Calculated properties

| crystal | case | theory | remark | net areal density of Ru atoms added per cycle at 100 °C [atoms/nm²] | net areal density of Ru atoms added per cycle at 200 °C [atoms/nm²] | net areal density of Ru atoms added per cycle at 300 °C [atoms/nm²] | net areal density of Ru atoms added per cycle at 400 °C [atoms/nm²] |
|---|---|---|---|---|---|---|---|
| thermal ALD of Ru on Ru(0001) from Ru(C6H6)(tmm), then (CH3)3CNH2 | doses: 10 Pa for 2 s then 100 Pa for 10 s, with 5 s purges, tmm: trimethylenemethane | a mean-field microkinetic model on rev-vdW-DF2 (worse than guessing on published processes) | this model missed its lab check; the model has no sink for the precursor's carbon, so any that stays limits growth; no growth of Ru, with solid C favoured; that may be false, as this functional puts deposition too far uphill | 0.00 | 0.00 | 0.00 | 0.00 |